Simulation summary

We ran r²SCAN+rVV10 on CsPrZnSe3 (space group Cmcm) and found that its formation enthalpy is -1.63 eV/atom. We ran r²SCAN on LiY(CO3)2 (space group I-42d) and found that its G-modulus is 49 GPa and its Young's modulus of elasticity is 130 GPa.